Simulation summary

Compound  Symmetry  Case  Functional  Remark  Result
Nb₇TaC₄N₄  No. 5  biaxially strained by +2.4% in the (001) plane, cell otherwise fixed  MACE-MPA-0 (machine-learned potential)  -  strain-induced change in total energy 25.61 meV per atom; ⟨σ∥⟩ (tension positive) 13.93 GPa
ordered W₀.₁₂₅Mo₀.₈₇₅N  No. 8  biaxially strained by +3% in the (010) plane  SevenNet-0 (machine-learned potential)  -  strain-induced change in total energy 33.35 meV per atom; ⟨σ∥⟩ (tension positive) 16.90 GPa
gallium telluride (GaTe)  -  isolated sheet, isotropic in-plane strain of +3%  PBE+D4  -  strain-induced change in total energy 13.40 meV per atom; avg. in-plane σ2D (tension > 0) 1.996 N/m
FeBa₃N₃  No. 176  biaxially strained by -4.5% in the (0001) plane, cell otherwise fixed  MACE-MPA-0 (machine-learned potential)  -  strain-induced change in total energy 33.94 meV per atom; ⟨σ∥⟩ (tension positive) -5.928 GPa
CuNaSe  No. 129  biaxially strained by +2.4% in the (110) plane  PBE+D3(BJ)+U  -  strain-induced change in total energy 4.725 meV per atom; ⟨σ∥⟩ (tension positive) 1.711 GPa
Ta₂MgCaN₄  No. 119  biaxially strained by -2.25% in the (001) plane  PET-OMat-S (machine-learned potential)  -  strain-induced change in total energy 21.54 meV per atom; ⟨σ∥⟩ (tension positive) -14.62 GPa
Nb₂SrLi₂O₇  No. 139  biaxially strained by +1.5% in the (001) plane  DFT (PBEsol)  -  strain-induced change in total energy 5.246 meV per atom; ⟨σ∥⟩ (tension positive) 4.895 GPa
Y₂La₄O₉  No. 12  biaxially strained by -2.25% in the (100) plane  MACE-MPA-0+D3(BJ) (machine-learned potential)  -  strain-induced change in total energy 8.154 meV per atom; ⟨σ∥⟩ (tension positive) -4.152 GPa
SrCu2O2  I41/amd  -2% biaxial strain in the (110) plane  rigid-ion Morse (force field)  doubtful: it relaxed to a cell whose proportions differ from the given one's by over 8%  strain-induced change in total energy 4.604 meV per atom; ⟨σ∥⟩ (tension positive) -2.721 GPa
In₂AuNi  No. 10  biaxially strained by +1.5% in the (100) plane  DFT (PBEsol)  doubtful  strain-induced change in total energy 2.982 meV per atom
Ge₅Si₂C  No. 156  [112̄0] axis strained by +3%, remaining dimensions unchanged  DFT (PBEsol)  -  strain-induced change in total energy 7.827 meV per atom; uniaxial stress (tension positive) 4.350 GPa
ordered In₀.₂₅Ga₀.₇₅Te  No. 156  uniaxially strained by +0.5% along [11̄00]  PBE+D3(BJ)  -  strain-induced change in total energy 0.130 meV per atom; uniaxial stress (tension positive) 0.277 GPa
L11 NiCu  R-3m  +2% biaxial strain in the (0001) plane, other dimensions held  EAM (force field)  -  strain-induced change in total energy 9.937 meV per atom; ⟨σ∥⟩ (tension positive) 6.615 GPa
PbSnGe₂  No. 115  biaxially strained by -1% in the (110) plane  PW91  -  strain-induced change in total energy 1.191 meV per atom; ⟨σ∥⟩ (tension positive) -0.638 GPa
SiO2  Fd-3m  +1.2% uniaxial strain along [001]  PBE+D3(BJ)  -  strain-induced change in total energy 0.602 meV per atom; uniaxial stress (tension positive) 1.017 GPa
Co₃Fe₃Mn₂  No. 25  uniaxially strained by +1.2% along [100]  MACE-MPA-0 (machine-learned potential)  -  strain-induced change in total energy 0.482 meV per atom; uniaxial stress (tension positive) 0.884 GPa
CdCsI₂Br  No. 47  uniaxially strained by +2.4% along [010]  DFT (PBEsol)  -  strain-induced change in total energy 2.527 meV per atom; uniaxial stress (tension positive) 0.916 GPa
ordered Hf₀.₄Zr₀.₆S₂  -  isolated sheet, isotropic in-plane strain of +2.4%  DFT (PBE)  -  strain-induced change in total energy 12.18 meV per atom; avg. in-plane σ2D (tension > 0) 1.985 N/m
V₅Ta₂TiC₄  No. 156  biaxially strained by -1.5% in the (0001) plane  MACE-MPA-0 (machine-learned potential)  -  strain-induced change in total energy 7.054 meV per atom; ⟨σ∥⟩ (tension positive) -6.441 GPa
Cu₂Ca₃O₄Cl₂  No. 139  biaxially strained by -1% in the (001) plane  DFT (PBE)  -  strain-induced change in total energy 2.188 meV per atom; ⟨σ∥⟩ (tension positive) -2.387 GPa
Se2S  C2  -3% biaxial strain in the (001) plane, other dimensions held  DFT-LDA  -  strain-induced change in total energy 9.160 meV per atom; ⟨σ∥⟩ (tension positive) -2.207 GPa
ferroelectric orthorhombic zirconia  -  biaxially strained by -0.5% in the (001) plane  PET-OMAD-S (machine-learned potential)  -  strain-induced change in total energy 0.776 meV per atom; ⟨σ∥⟩ (tension positive) -2.240 GPa
W₂NbS₅Se  -  isolated sheet, uniaxial ε = +1.5% along the shortest lattice translation  PET-OMat-S (machine-learned potential)  -  strain-induced change in total energy 2.129 meV per atom; σ2D (uniaxial, tensile positive) 1.494 N/m
wurtzite gallium antimonide  -  biaxially strained by -3% in the (101̄0) plane  r2SCAN meta-GGA  -  strain-induced change in total energy 20.73 meV per atom; ⟨σ∥⟩ (tension positive) -3.955 GPa
PtH₄  No. 109  biaxially strained by -2% in the (001) plane  DFT (PBEsol)  -  strain-induced change in total energy 1.782 meV per atom; ⟨σ∥⟩ (tension positive) -1.770 GPa
SnZrSe₄  No. 10  biaxially strained by -1.5% in the (100) plane  DFT-LDA  -  strain-induced change in total energy 3.521 meV per atom; ⟨σ∥⟩ (tension positive) -1.646 GPa
WGeSiO₆  No. 3  biaxially strained by -2% in the (001) plane  DFT (PBE)  -  strain-induced change in total energy 5.902 meV per atom; ⟨σ∥⟩ (tension positive) -2.686 GPa
MgSiNSb  No. 156  uniaxially strained by -1% along [0001]  RPBE  -  strain-induced change in total energy 0.646 meV per atom; uniaxial stress (tension positive) -0.974 GPa
PtZrSi  No. 62  strained +1.8% in shear between [001] and [010]  optB88-vdW  -  strain-induced change in total energy 1.778 meV per atom; shearing stress 1.882 GPa
Cd4Hg2SSe5  P3m1  -1% uniaxial strain along [0001]  r2SCAN meta-GGA  -  strain-induced change in total energy 0.588 meV per atom; uniaxial stress (tension positive) -0.587 GPa
Sn₂CuAgNi₄  No. 166  biaxially strained by -0.8% in the (0001) plane  PET-OMat-S (machine-learned potential)  -  strain-induced change in total energy 1.527 meV per atom; ⟨σ∥⟩ (tension positive) -2.197 GPa
GaInCl₂Br₂  No. 12  biaxially strained by +2% in the (100) plane, cell otherwise fixed  DFT-LDA  -  strain-induced change in total energy 4.879 meV per atom; ⟨σ∥⟩ (tension positive) 1.489 GPa